DFT results

| crystal | symmetry | case | theory | remark | result |
|---|---|---|---|---|---|
| tetragonal Co₂Ni(001) surface | I4₁/amd | 10.3 Å film | DFT (r2SCAN) | doubtful: it includes the strain energy of another functional's geometry | γ_surf 2.4 J/m² |
| rhombohedral LuScB₂O₆ | R3̄ | - | DFT (PBEsol) | - | computed band-gap energy 4.5 eV |
| Cs2PbSnGeTe4 | Cm | - | hybrid DFT (HSE06) | - | computed band-gap energy 1.1 eV |
| BaPtAuBi₂ | - | film, in (100) orientation,, about 10 Å thick (on the ordered crystal's own axes), with P for the outermost Bi | DFT (PBEsol) | - | electronic density of states near the Fermi level (within about 0.2 eV) 0.433 states/eV per atom |